Hf2CoAuSn2 (R3m) | MACE-MPA-0 (machine-learned potential) (remark: without LO-TO splitting) | highest zone-center phonon 227 cm⁻¹